Computed values

SnHfSi2O8 (space group Pmmm, orthorhombic) was studied in MACE-MPA-0 (machine-learned potential), where its lowest optical phonon frequency at Γ (imaginary shown as negative) equals -247.9 cm^-1.
Within DFT (PBE), TlRbH2 (space group P4/mmm) is found to have a lowest optical phonon frequency at Γ (imaginary shown as negative) of -200.2 cm^-1.
Within DFT (PBEsol), Na2O (space group Fm-3m) (+0.8% biaxial strain in the (110) plane) is found to have a lowest optical phonon frequency at Γ (imaginary shown as negative) of 232.0 cm^-1, an average high-frequency dielectric constant of 3.257 and a long-wavelength refractive index n∞ averaged over polarisation directions of 1.805.
Within DFT (PBE), the scandium indium yttrium nitride Sc2InYN4 (space group Cmmm, orthorhombic) is found to have a lowest optical phonon frequency at Γ (imaginary shown as negative) of 107.8 cm^-1.
Within r2SCAN meta-GGA, Ba2LaTaO6 (space group R-3) (+4.5% biaxial strain in the (0001) plane, other dimensions held) is found to have a lowest optical phonon frequency at Γ (imaginary shown as negative) of 54.61 cm^-1.
Within PET-OMAD-S+D3(BJ) (machine-learned potential), the magnesium cadmium chloride Mg2CdCl6 (space group C2/m, monoclinic) is found to have a lowest optical phonon frequency at Γ (imaginary shown as negative) of 45.74 cm^-1.
Within PET-MAD-S 1.6+D3(BJ) (machine-learned potential), ZrSnS4 (space group P2/m) (at 0.5 GPa) is found to have a lowest optical phonon frequency at Γ (imaginary shown as negative) of 61.25 cm^-1.
GePbCSn (space group R3m, rhombohedral) was studied in DFT-LDA, where its lowest optical phonon frequency at Γ (imaginary shown as negative) equals 54.06 cm^-1.
PbO (plumbous oxide) (space group Pmn21, orthorhombic) ((010) in-plane biaxial strain of +1.6%, no out-of-plane cell relaxation) was studied in DFT-LDA (remark: doubtful), where its lowest optical phonon frequency at Γ (imaginary shown as negative) equals 48.53 cm^-1.
Within DFT (PBE), B2 ruthenium monoaluminide (space group Pm-3m, cubic) (+1.6% strain along [001], no Poisson relaxation) is found to have a lowest optical phonon frequency at Γ (imaginary shown as negative) of 297.3 cm^-1.
Sn3Ge3P8 (space group R3, rhombohedral) was studied in DFT (PBE), where its lowest optical phonon frequency at Γ (imaginary shown as negative) equals 38.97 cm^-1.
Within PBE+D3(BJ), CdHgI4 (space group P-4m2) (-2.25% biaxial strain in the (001) plane, other dimensions held) is found to have a lowest optical phonon frequency at Γ (imaginary shown as negative) of 11.92 cm^-1.
Si3CO8 (space group C2, monoclinic) was studied in SevenNet-0 (machine-learned potential), where its lowest optical phonon frequency at Γ (imaginary shown as negative) equals 49.92 cm^-1.
Within RPBE, the magnesium zinc oxide MgZnO2 (space group P3m1, trigonal) (+0.8% isotropic strain within the (0001) plane) is found to have a lowest optical phonon frequency at Γ (imaginary shown as negative) of 124.3 cm^-1.
Within r2SCAN meta-GGA, Sc3AlN4 (space group P4/mmm) is found to have a lowest optical phonon frequency at Γ (imaginary shown as negative) of -89.32 cm^-1.
the tin silicide Sn3Si5 (space group P-43m, cubic) (using the Si5Ge3 cell parameters) was studied in DFT (PBEsol), where its lowest optical phonon frequency at Γ (imaginary shown as negative) equals -48.34 cm^-1.